First-principles data

hybrid DFT (HSE06) run on AgAl5Te8 in F-43m finished: calculated least direct gap = 0.81 eV, calculated band gap with spin-orbit coupling = 0.54 eV, calculated least direct gap with spin-orbit coupling = 0.60 eV
hybrid DFT (HSE06) run on AgVF6 in P42/mcm finished: calculated least direct gap = 2.51 eV, calculated band gap with spin-orbit coupling = 2.41 eV